Computed values

Ni5Ga6 in Immm was studied in SevenNet-0 (machine-learned potential), where its formation energy equals -0.39 eV/atom.
Within r2SCAN, CrCo4Rh4 in Cm (remark: doubtful: the cells may be in different spin or electronic states, so their differences needn't come from the stated change) is found to have a formation energy of 0.08 eV/atom.
ordered Hf0.6Zr0.4S0.2Se1.8 in Cm was studied in r2SCAN+D3(BJ), where its formation energy equals -1.59 eV/atom.
Within OFR2, ZrTi2Re8Al in P3m1 (remark: doubtful: it includes the strain energy of another functional's geometry) is found to have a formation energy of -0.21 eV/atom.
MgCd4BeS3Te3 in Cm was studied in r2SCAN, where its formation energy equals -0.77 eV/atom.
Within HSE06, InPd4BiSb2 in Imm2 is found to have a formation energy of -0.57 eV/atom.
Within r2SCAN+SOC, Au4Cu2LiZn2 in C2/m is found to have a formation energy of -0.23 eV/atom.
Within PET-MAD-S 1.6+D3(BJ) (machine-learned potential), ordered Al0.2In0.8As0.4Sb0.6 in Cm is found to have a formation energy of -0.27 eV/atom.
Within r2SCAN+D3(BJ), a nanosheet of Li2ThBr6 in P-31m (1L nanosheet) is found to have a formation energy of -2.01 eV/atom.
Within optB88-vdW, Sr8Ag in I4/mmm (remark: doubtful: it includes the strain energy of another functional's geometry) is found to have a formation energy of 0.00 eV/atom.
Within WC, ordered Hf0.5Zr0.5Si2 in P-1 (remark: doubtful: it includes the strain energy of another functional's geometry) is found to have a formation energy of -0.68 eV/atom.
Zr4V8W4C7N in Fmm2 was studied in HSE06 (remark: doubtful: it includes the strain energy of another functional's geometry), where its formation energy equals -0.45 eV/atom.
Sr3SnGe2F18 in Immm was studied in mBEEF (remark: doubtful: it includes the strain energy of another functional's geometry), where its formation energy equals -3.30 eV/atom.
Within r2SCAN, Ti4AgZn in P4/mmm is found to have a formation energy of -0.12 eV/atom.
Within LDA, SnGe3 in Imm2 is found to have a formation energy of 0.07 eV/atom.
Within LDA, NiAu2 in C2/m (remark: doubtful: it includes the strain energy of another functional's geometry) is found to have a formation energy of 0.08 eV/atom.
Within BEEF-vdW, Cs3Rb2AuSb2 in R-3m is found to have a formation energy of -0.49 eV/atom.
Within SevenNet-l3i5 (machine-learned potential), V3Mo in Cmcm is found to have a formation energy of -0.09 eV/atom.
Within PET-OMat-S (machine-learned potential), ordered SrCuInSe1.5S1.5 in Cm is found to have a formation energy of -0.92 eV/atom.
ordered Ni2BiSbAs1.5P0.5 in P1 was studied in PET-OMat-S (machine-learned potential), where its formation energy equals -0.14 eV/atom.
Within TM, Sb2SSeTe in C2/m (remark: doubtful: it includes the strain energy of another functional's geometry) is found to have a formation energy of -0.24 eV/atom.
La3Y2 in R-3m was studied in r2SCAN, where its formation energy equals 0.02 eV/atom.
A15 Ti3Pt was studied in HSE06, where its formation energy equals -0.70 eV/atom.
Within HSE06, Pd2AuAg2In2 in C2/m (remark: doubtful: it includes the strain energy of another functional's geometry) is found to have a formation energy of -0.33 eV/atom.
Experiment gives K2TiCl6 (Fm-3m) a formation enthalpy of -1747 kJ/mol. Within HSE06, vacancy-ordered double perovskite K2TiCl6 in Fm-3m is found to have a formation energy of -1.94 eV/atom.
Fe5CoRh2 in I4/mmm was studied in r2SCAN, where its formation energy equals -0.19 eV/atom.
Cr2Pd3Pt5 in Pm was studied in mBEEF (remark: not the ground state), where its formation energy equals -0.20 eV/atom.
Cs2Zn2STe2 in C2/m was studied in r2SCAN, where its formation energy equals -1.01 eV/atom.
Within HSE06, Cs2GeBr3Cl2I in Cm is found to have a formation energy of -1.29 eV/atom.
PtTe5 in P2/m was studied in HSE06 (remark: doubtful: it includes the strain energy of another functional's geometry), where its formation energy equals -0.20 eV/atom.
Ti2Co3NiGe4 in C222 was studied in r2SCAN, where its formation energy equals -0.24 eV/atom.
Within r2SCAN, RuCo2Rh6 in Immm (remark: doubtful: it includes the strain energy of another functional's geometry) is found to have a formation energy of 0.10 eV/atom.